GaPtPdLi (I-4m2) by r2SCAN → width of the photon-energy range with hyperbolic dispersion 0.00 eV, interband ε2 averaged over 800–2500 nm 24